Crystal	Space group	Case	Functional	Remark	ω<sub>max</sub>(Γ) [cm^-1]
Tl<sub>2</sub>ZrF<sub>6</sub>	P-3m1	(0001)-plane biaxial strain: +3%	PBEsol	without LO-TO splitting	559
Ba2NaAuO4	P4/mmm	-	CAM-B3LYP	without LO-TO splitting	630